Calculated properties

magnesium pyrovanadate [C2/c], neutral vacancy on the vanadium sublattice (v(V)), 44-atom cell by PBEsol+U => calculated gap between filled and empty levels 0.891 eV
GdVO4 [I41/amd], Cl substituting for O, 1 in 24 by DFT-HSE06 => calculated gap between filled and empty levels 2.624 eV, net spin moment of the cell 43 μB, largest spin moment on one atom 6.951 μB
sodium tantalum vanadium selenide (Na₂TaVSe₄) [P6̄m2], Te on the Se site (Te(Se)) (3-fold site), 1 in 16 by DFT-HSE06 (remark: doubtful: a hybrid seldom loses a moment, so this one has probably kept a false state from its start) => calculated gap between filled and empty levels 0.000 eV, net spin moment of the cell 0.000 μB, largest spin moment on one atom 2.308 μB
In₃Ga₃As₂Sb₄ [Pmm2] by DFT-PBEsol => calculated gap between filled and empty levels 0.000 eV
In4GaAs4Sb [Cm] by PBEsol+D3(BJ) => calculated gap between filled and empty levels 0.000 eV
CsCl-type BeTi by HISS => calculated gap between filled and empty levels 0.000 eV
yttrium indium selenide (YInSe₂) [R3m], neutral In on the Se site (In(Se)) (3-fold site), 28-atom cell by DFT-HSE06 => calculated gap between filled and empty levels 0.000 eV
magnesium vanadium oxide (MgVO₃) [Cmcm], As on the vanadium site (As(V)), 1 in 6 by DFT-HSE06 => calculated gap between filled and empty levels 1.796 eV, net spin moment of the cell 4 μB, largest spin moment on one atom 0.783 μB
Ga7As2Sb5 [I-4m2] by DFT-PBEsol => calculated gap between filled and empty levels 0.000 eV
β-mercuric sulfide, Pb on the Hg site (Pb(Hg)), 3.7% Pb by PBEsol+D3(BJ) => calculated gap between filled and empty levels 0.000 eV
Si7GeSn6 [Imm2], Bi substituting for Sn (site 6 of 6), 1 in 12 by DFT-HSE06 => calculated gap between filled and empty levels 0.000 eV
ordered In₀.₈Al₀.₂As₀.₆Sb₀.₄ [P1] by DFT (LDA) => calculated gap between filled and empty levels 0.000 eV
Cd₂OS [Cm] by DFT (LDA) => calculated gap between filled and empty levels 0.000 eV
ordered Ga₀.₇₅Al₀.₂₅As₀.₅Sb₀.₅ [Cmm2], B on the Al site (B(Al)), 1 in 4 by DFT-PBEsol => calculated gap between filled and empty levels 0.109 eV
Ir3In7 [Im-3m], Cu substituting for Ir, 1 in 12 by r2SCAN+rVV10 => calculated gap between filled and empty levels 0.000 eV
In₂Al₉GeAs₂Sb₁₀ [Cm], far pair by PBEsol+D3 => calculated gap between filled and empty levels 0.000 eV